compound & space group & system & method & remark & result \\
\hline
tetragonal GdCo2Ge2(104) slab & I4/mmm, #139 & - & DFT (r2SCAN) & - & surface energy 1.36 J/m2 \\
orthorhombic Ag3Sb(021) slab & Pmmn, #59 & - & DFT (r2SCAN) & - & work function 4.48 eV \\
Ca2SnGe2 & P4/mbm & (110) surface & DFT (r2SCAN) & - & surface energy 0.65 J/m2 \\
orthorhombic Er2Cu2Pb & Cmmm, #65 & - & DFT (r2SCAN) & 4f moments left out & net moment 0.00 μB/atom \\